TiN (Fm-3m), A step (close-packed, with a square microfacet) on the N-ended (111) surface, unreconstructed, one layer high / RPBE on rescaled PBEsol geometries (remark: the same calculation in r2SCAN+rVV10 missed its lab check; a single point with large forces left, so relaxing it would change the energy; the unreconstructed terrace may be unstable against steps) / line energy of an isolated step (extrapolated from terraces 4.3 to 12.0 Å wide): -282.2 meV/Å